Compound, Space group, System, Functional, Remark, Result, experiment
PbSiGe2, R3m, "(11-20) surface, 8.5 Å film", PBE, -, surface energy per unit area 0.57 J m-2, -
GeSb₂Se₂Te₂, "R-3m, No. 166", -, r²SCAN+rVV10, -, N(E) within ~0.2 eV of EF 0.114 states/eV per atom, -
Hf₃VSe₈, -, atomically thin sheet, r²SCAN, doubtful, workfunction 5.37 eV, -
TiMo, "Cmmm, No. 65", -, EAM (force field), doubtful: it relaxed to a cell whose proportions differ from the given one's by over 8%, volume per atom 16.5 A^3/atom, -
Nb, Im-3m, "(111) surface, 4.8 Å film", PBE, -, average nearest-neighbor distance 2.577 Å; film thickness (nucleus to nucleus) 3.331 Å; minimum distance between any two atoms 2.515 Å, -
Hf₂TiMoC₄, "C2/m, No. 12", -, PBEsol, -, enthalpy of formation -0.75 eV atom⁻¹, -
barium zirconium sulfide, "P3m1, No. 156", -, PET-OMat-S (machine-learned potential), -, volume per atom 25.9 A^3/atom, -
Al₃NPSb (0 1 0) surface, "Cm, No. 8", 5.4 Å film, r²SCAN+D3(BJ), -, CBM depth below vacuum 4.53 eV, -
magnesium titanate, "C2/m, No. 12", -, rigid-ion Morse (force field), -, softest optical mode frequency at q = 0 (negative if unstable) 112.2 cm⁻¹, -
Ga4AlAs4Sb, Cm, "(010) surface, 4.1 Å film", r²SCAN+rVV10, -, CBM depth below vacuum 3.68 eV, -
Ge3Sn3N8, C2, -, r²SCAN, -, reciprocal of the direction-averaged inverse hole effective mass 1.527 mₑ, -
ordered Ta₀.₅Nb₀.₅P, "Cm, No. 8", "neutral Nb-site vacancy (V_Nb) (site 2 of 3), 36-atom cell", LDA, doubtful, net magnetic moment of the simulation cell (spin only) 0.004 μ_B; maximum spin magnetic moment on a single atom 0.001 μ_B, -
half-Heusler TaCoSb, -, "neutral antisite Co on the Ta sublattice (Co_Ta), 24-atom cell", r²SCAN, -, N(E) within ~0.4 eV of EF 0.681 states/eV per atom; spin polarization P close to the Fermi level -10.20 %; net magnetic moment of the simulation cell (spin only) 2.093 μ_B; maximum spin magnetic moment on a single atom 1.719 μ_B, -
titanium, -, "(0001) slab, about 14 Å thick, with Ag for the outermost Ti", r²SCAN, -, calculated Eg 0.00 eV, -
TiSnS₂Se₂, "C2/m, No. 12", -, PBE+D3(BJ), -, N(E) within ~0.2 eV of EF 0.281 states/eV per atom, -
TaNbN2, P-6m2, "(11-20) surface, 7.4 Å film", PBEsol, -, surface energy per unit area 2.90 J m-2, -
orthorhombic TiNiSi, Pnma, -, PBEsol, -, N(E) within ~0.4 eV of EF 0.527 states/eV per atom, -
MgYAg, "P31m, No. 157", "Ga dopant on an Ag site (Ga_Ag) (9-fold site), 1 in 9", r²SCAN, -, lattice parameter a 7.600 Å; c 4.206 Å; mean distance between the dopant and its 9 nearest neighbours 3.030 Å; ΔV_atom/V_atom -0.399 %, -
AgInTe2, R-3m, "(11-20) surface, 6.3 Å film", optB88-vdW, -, N(E) within ~0.2 eV of EF 0.545 states/eV per atom, -
wüstite (iron(II) oxide), -, -, PBE, -, magnetic moment 2.00 μB/atom, -
MnFeO₂ (0 0 1) surface, "I4₁/amd, No. 141", 8.9 Å film, PBE, -, surface energy per unit area 0.42 J m-2, -
ordered Mg₂Si₀.₂₅Ge₀.₇₅, "Pm-3m, No. 221", -, PBE, -, lattice parameter a 6.397 Å, -
HfPtSi2, Pmc21, "(010) surface, 13.6 Å film", PBEsol, -, N(E) within ~0.2 eV of EF 0.567 states/eV per atom, -
w-aluminum nitride, -, "Sn dopant on an Al site (Sn_Al), 1 in 24", PBEsol, -, calculated widest DOS gap near the Fermi level EF 3.080 eV; calculated electronic gap between occupied and empty levels 0.000 eV, undoped AlN (P63mc): band gap 6.02 eV
ordered Ta₁.₅Nb₀.₅VAs₀.₅P₂.₅, "Cm, No. 8", -, MACE-MPA-0 (machine-learned potential), -, volume per atom 15.2 A^3/atom, -
In₂Mn₂O₇, "Fd-3m, No. 227", "neutral Mn-site vacancy (V_Mn), 44-atom cell", PBE, -, calculated widest DOS gap near the Fermi level EF 0.335 eV; calculated electronic gap between occupied and empty levels 0.000 eV, -
BeGeAs₂, "R3m, No. 160", "Si dopant on a Ge site (Si_Ge), 1 in 7", PBE, -, N(E) within ~0.4 eV of EF 0.072 states/eV per atom, -
ilmenite-type manganese metastannate, "R-3, No. 148", "neutral Sn-site vacancy (V_Sn), 40-atom cell, from the pure elements", AM05, doubtful: it includes the strain energy of another functional's geometry, energy of formation 1.60 eV, -
Ba2LaSbO6, R-3, "N substituting for O, 1 in 24", B3LYP, doubtful, calculated widest DOS gap near the Fermi level EF 2.687 eV, -
ordered Sn₀.₃₇₅Si₀.₆₂₅, "R3, No. 146", -, PBE, -, volume per atom 22.9 A^3/atom, -
PbSi₂C₃, "Imm2, No. 44", -, PW91, doubtful: it includes the strain energy of another functional's geometry, enthalpy of formation 0.40 eV atom⁻¹, -
molybdenum tetraphosphide, "C2/c, No. 15", -, PBEsol, -, volume per atom 16.0 A^3/atom, -